{"compound": "zinc-blende cadmium telluride", "system": "vacancy-In pair (V_Te–In_Cd), charge -1, atom: Te with 3 Cd at 2.80 to 2.83 Å and 1 In at 3.10 Å, 3.1 Å from the defect", "method": "r2SCAN", "remark": "the vacancy's electrons may be shared out unevenly", "Bader charge of Te (ground state) [e]": -0.63, "change in the Bader charge of Te (from the perfect crystal) [e]": -0.03}